Simulation summary

Task: estimate the DFT (r2SCAN) result for an O atom (bonded to 2 Ga and 1 Zn; 2.86 Å from the defect) at interstitial H (charge -1; as H on metal; nearest metals Ga at 1.6 Å, Ga at 2.4 Å, In at 2.4 Å, Zn at 2.5 Å and Zn at 3.2 Å) in amorphous In-Ga-Zn oxide (In:Ga:Zn = 1:1:2) (remark: such values missed their lab check; a learned potential made the glass; usually not the lowest form at this charge).
Answer: quadrupole coupling C_Q of ¹⁷O 4.08 MHz and field-gradient asymmetry η 0.88

Task: estimate the LAK with a full core hole on r²SCAN geometries result for an O atom (neighbours In at 2.06 Å (which has 5 O), In at 2.17 Å (5 O), In at 2.23 Å (5 O), In at 2.45 Å (6 O)) in amorphous form of In2O3 (sample 2, generated by quenching, no defect introduced, smeared by 1 eV, energy axis anchored to the peak position measured for ZnO) (remark: not checked against measurements; a learned potential made the glass).
Answer: peak cross-section of the O K-edge absorption (1st of 3 peaks) 0.92 Mb, peak cross-section of the O K-edge absorption (2nd of 3 peaks) 1.06 Mb and peak cross-section of the O K-edge absorption (3rd of 3 peaks) 0.35 Mb

Task: estimate the HISS result for the point defect Ru_i in alpha-Al2O3 (total magnetization (μB): 1 for q = +3, 0 for q = +2, metastable minimum for q = +2).
Answer: mass-weighted displacement ΔQ between the charge states (+3/+2) 1.00 amu^½ Å and largest displacement of an atom between the charge states (+3/+2) 0.07 Å

Task: estimate the PBE0-D3(BJ)//ωB97X-D3(BJ) result for the F-loss channel forming ZrF3(PH3)⁻ in DEA to gaseous ZrF4(PH3) (remark: not checked against measurements; a ground state's spin is unsure).
Answer: thermochemical threshold energy at 0 K 5.94 eV

Q: What does DFT (r2SCAN) give for an O atom (bonded to 1 In and 2 Ga; 3.67 Å from the defect) at interstitial H (charge +1; as a hydroxyl; nearest metals In at 2.5 Å, Ga at 2.7 Å, In at 2.7 Å, In at 2.9 Å and Ga at 2.9 Å) in amorphous In-Ga-Zn oxide (In:Ga:Zn = 2:1:2) (remark: such values missed their lab check; a learned potential made the glass)?
A: The quadrupole coupling C_Q of ¹⁷O is 4.44 MHz and the field-gradient asymmetry η is 0.64.

Q: What does transition-state theory on r²SCAN+rVV10 (no better than guessing on published processes) give for the initial uptake of methoxo(methyl)bis(methylcyclopentadienyl)hafnium after the inhibitor trimethoxy(propyl)silane (100 Pa; a layer with a one-molecule gap in each cell wherever it stays) on bare W(110) versus amorphous Si3N4 with 4.3 NH2 and 4.3 NH per nm² (precursor at 10 Pa) (remark: this method missed its lab check on sticking probabilities; first steps on ideal surfaces, not a film's selectivity; one patch of a glass that a learned potential made; the slab has a lower form; this approach missed its lab check on selectivity)?
A: The log10 of the uptake rate on W(110) over that on Si3N4 (150 °C) is 8.5.

Task: estimate the rev-vdW-DF2 on r²SCAN+rVV10 geometries result for the reaction Si-N + HF → Si-F + H-N of one molecule with one Si-N bond in hydrogenated amorphous silicon carbonitride (SiCN:H) with 21% H (modelled as Si46N32C26H28) (at one 1.81 Å bond picked for a low transition state, with the attacked Si bonded to 2 N and 2 C, and the leaving N to 3 Si at angles of 95° and 130° to the bond) (remark: the same calculation in r2SCAN+rVV10 missed its lab check on reaction energies; the glass is a bond-switching model; this glass's gap and easiest reactions may be those of defects).
Answer: reaction energy (from the free gas and the empty glass, negative if favourable) -0.90 eV

Q: What does r²SCAN+rVV10 give for a 6-layer stack of BN in Ab Bc Ca Ab Bc Ca stacking (stacking order: bottom → top, anions: uppercase) (remark: not checked against measurements)?
A: The valence band maximum relative to the vacuum above (at K) is -5.480 eV, the share of the valence band maximum on layer 1 from the bottom is 100 %, the share of the valence band maximum on layer 2 from the bottom is 0.00 %, the share of the valence band maximum on layer 3 from the bottom is 0.00 %, the share of the valence band maximum on layer 4 from the bottom is 0.00 % and the share of the valence band maximum on layer 5 from the bottom is 0.00 %.

Q: What does RPBE//r²SCAN+rVV10 give for the etch step (*Si)SiCl3 + Cl(g) → *Si• + SiCl4(g) (Cl• breaking the last Si-Si back bond; once the site has reacted with 2 Cl2) on Si0.5Ge0.5(100)-(2×1), with one Cl on each dimer atom (1.22 nm² cell) (remark: not checked against measurements; includes the strain of a crowded layer; one random arrangement of the alloy; other bonds change too; without the halogen atom's spin-orbit coupling)?
A: The reaction energy (from the separated reactants to the separated products) is -5.66 eV and the reaction energy (from the separated reactants to the adsorbed products, before desorption) is -5.48 eV.

Q: What does HSE06 on r²SCAN geometries give for an O atom (neighbours Ga at 1.89 Å (which has 4 O), Ga at 1.91 Å (4 O), Zn at 1.99 Å (3 O), Zn at 2.18 Å (4 O); 3.34 Å from the defect) at an O vacancy (charge +1; the missing O was bonded to 2 Ga and 1 Zn; nearest metals Zn at 1.9 Å, Ga at 2.1 Å, Ga at 2.3 Å, Ga at 3.2 Å and Zn at 3.2 Å) in non-crystalline Ga-Zn oxide of metal composition Ga:Zn = 1:1 (remark: not checked against measurements; a learned potential made the glass; it may ionize in a larger cell; this form is never the stable one in HSE06)?
A: The isotropic ¹⁷O hyperfine coupling is -97.0 MHz, the principal ¹⁷O hyperfine value (smallest in size) is -90.0 MHz, the principal ¹⁷O hyperfine value (middle in size) is -90.0 MHz and the principal ¹⁷O hyperfine value (largest in size) is -109 MHz.

Task: estimate the r²SCAN+rVV10 on rescaled rev-vdW-DF2 geometries result for a substitutional antimony impurity on a host site 0.7 Å below the stepped (211) face of rhodium (remark: the same calculation in rev-vdW-DF2 missed its lab check on pure metals; the slab may have a lower magnetic state).
Answer: substitution energy (Sb taken from gaseous SbH3 minus 3/2 H2, Rh returned to solid Rh) -3.57 eV and segregation energy (from the like site 4.5 Å deep, negative if this site is favored) -1.91 eV

Task: estimate the LAK on r²SCAN geometries result for an O atom (bonded to 2 Ga and 1 Zn at 1.85 to 2.13 Å) in amorphous multicomponent oxide with In, Ga and Zn cations in a mole ratio of 2:2:1 (no defects, quench #5) (remark: such values missed their lab check; a learned potential made the glass).
Answer: quadrupole coupling C_Q of ¹⁷O 5.10 MHz